When AlAgNiTi₃ (I4/mmm) is calculated with GAM, the electronic density of states near the Fermi level (within about 0.4 eV) is 1.087 states/eV per atom.

When a neutral Si vacancy in langasite Ba₃Fe₃Si₂TaO₁₄ (supercell of 46 atoms) is calculated with r²SCAN (remark: not the ground state), the avg. 1NN radial relaxation around the defect (+ outward, − inward) is 0.018 angstrom and the maximum host-atom displacement is 1.291 angstrom.

We ran PET-MAD-S 1.6 (machine-learned potential) on FrAgF5 (C2/m) and found that its minimum optical phonon frequency ω_min at the Γ point (imaginary modes negative) is -25.80 1/cm.

When Sc4AgZn2Al (R-3m) is calculated with PBEsol, the electronic density of states near the Fermi level (within about 0.2 eV) is 0.766 states/eV per atom, the G_H is 42.73 GPa, the VRH Young's modulus is 109.8 GPa, the elastic tensor component C11 is 160.0 GPa, the elastic tensor component C12 is 54.68 GPa and the elastic tensor component C13 is 38.70 GPa.

When W4MoS7Se3 (Cm) is calculated with PET-OMat-S+D3(BJ) (machine-learned potential), the G_H is 36.47 GPa, the VRH Young's modulus is 90.27 GPa and the ν_H is 0.238.

We ran rev-vdW-DF2 on the (100) facet of InZn₂Au₂ (P4/mbm) (11.7-Å-thick slab) and found that its calculated band gap E_g is 0.00 eV.

We ran TASK on the (101̄0) facet of IrTa₃Zr₂ (P6₃/mmc) (4.8-Å-thick slab) and found that its electronic density of states near the Fermi level (within about 0.2 eV) is 1.027 states/eV per atom.

When the (010) facet of LiKO (Cmce) (9.5-Å-thick slab) is calculated with r²SCAN, the valence band maximum below the vacuum level is 4.02 eV.